Simulation summary

ZrNi3Ge2Si2 (space group Pm, monoclinic) by DFT-PBEsol -> volume 14 Å³/atom
WNb10 (space group C2/m, monoclinic) by SOGGA -> density of states within about 0.4 eV of the Fermi level 1.308 states/eV per atom
CuAl3In2Se8 (space group P-4, tetragonal) by DFT-PBEsol -> formation energy -0.6 eV/atom
CdZnO2 (space group I41/amd, tetragonal) by SevenNet-l3i5 (machine-learned potential) -> formation energy -1.1 eV/atom